First-principles data

With PET-OMat-S (machine-learned potential), we obtain for rhombohedral Ag1 In1 Se1 Te1 in R-3m a C11 of 38.26 GPa, a C12 of 53.66 GPa, a C13 of 13.77 GPa, a C33 of 34.32 GPa and a C44 of 3.18 GPa.
With PBEsol, we obtain for rhombohedral lithium aluminum disulfide in R-3m (remark: doubtful: the cell is unstable against strain in DFT) a C11 of 112.5 GPa, a C12 of 30.31 GPa, a C13 of 19.69 GPa, a C33 of 186.9 GPa and a C44 of -17.44 GPa.